First-principles data

orthorhombic BaLu₂Se₄ (space group Pnma)
functional: r2SCAN+rVV10
hole effective mass along the a axis: 0.31 m_0
hole effective mass along the c axis: 1.3 m_0
m*_h,b: 1.9 m_0

tetragonal Ce₂Ge₂In (space group P4/mbm)
functional: r²SCAN
ω_p: 2.00 eV
root-mean-square Fermi velocity: 2.57 ×10⁵ m/s
figure of merit ρ_0λ: 35.4 ×10⁻¹⁶ Ω m²
smallest principal plasma frequency: 1.37 eV
maximum plasma frequency: 2.88 eV
best-axis ρλ: 18.8 ×10⁻¹⁶ Ω m²